Simulation summary

## VSn2PtS8 (space group P-3m1), spins alternating (0001) planes
r²SCAN+rVV10 results
max. atomic spin moment m$_{s}$: 1.365 μ_B
ΔE with respect to the FM-initialized state: -1.33 meV per V atom

## Al$_{7}$InAs$_{8}$ (space group P-3m1, #164), at the lattice parameters of Al$_{7}$InP$_{8}$
HSE03 results
computed E$_{g}$: 0.0 eV

## YGaBr6 (space group Fm-3m)
HSE06 results
Poisson's ratio ν$_{H}$ in the Hill approximation: 0.290
isotropic aggregate V$_{P}$: 4.012 km s⁻¹
transverse wave speed c$_{T}$ in a polycrystalline solid: 2.181 km s⁻¹
Debye temperature from elastic constants: 216.6 K

## V$_{3}$Cr$_{2}$Al (space group P4/mmm, #123)
GGA-PBEsol results
remark: without LO-TO splitting
highest phonon wavenumber at q = 0 (without LO–TO splitting): 367 1/cm

## RuMn (space group P4/mmm, #123)
LDA results
magnetization M: 0.0 μ_B/atom

## Ta$_{16}$Cu$_{2}$Au$_{2}$AlGa$_{3}$ (space group I422, #97), at 1.5 GPa
r²SCAN results
lattice parameter along the a axis: 8.933 Å
lattice parameter c: 10.15 Å
density ρ: 14.98 g/cc
average distance from each atom to its closest neighbor: 2.607 Å
minimum first-shell distance around Al: 2.510 Å
first-shell Al bond distance (max.): 2.690 Å

## AsS (space group P6$_{3}$/mmc, #194)
r²SCAN results
remark: doubtful: it includes the strain energy of another functional's geometry
E$_{form}$: 0.4 eV/atom
observed: AsS (α, realgar, P21/c): formation enthalpy = -31.8 kJ/mol (298.15 K)

## NpNi$_{2}$Ge$_{2}$ (space group P4/mmm, #123), under uniaxial strain of +1% in the [001] direction
GGA-PBEsol results
magnetization M: 0.0 μ_B/atom

## CdSnSeTe, ultrathin sheet, +1% in-plane biaxial strain
MS2 results
remark: doubtful
ionisation energy: 5.0 eV

## C$_{18}$H$_{12}$N$_{2}$Se$_{2}$ (space group P-1, #2), at 6 GPa
rVV10 results
first-shell C bond distance (max.): 1.434 Å
volumetric change: -17.33 %

## Fe$_{5}$Sn$_{4}$Si (space group P4/mmm, #123)
PET-OMat-S (machine-learned potential) results
lowest zone-center optical phonon frequency (negative if imaginary): 31.13 1/cm

## Ni2CuSn (space group P4/mmm)
r²SCAN+rVV10 results
E$_{form}$: -0.1 eV/atom